Calculated properties

InGaZnO4 (R3m) containing 3.1×10²¹ cm⁻³ of Ce_Ga defects (25% of Ga sites), crystal with Ga and Zn in separate layers, periodic array of neutral dopants, at the undoped r2SCAN lattice, no spin-orbit coupling by LAK on r2SCAN geometries (remark: not checked against measurements; dopant states pin the Fermi level, so the carrier count is an estimate) → atom-projected weight of Ce at the conduction band edge E_C 18 %, exchange splitting of the conduction band minimum (minority minus majority spin) 0.240 eV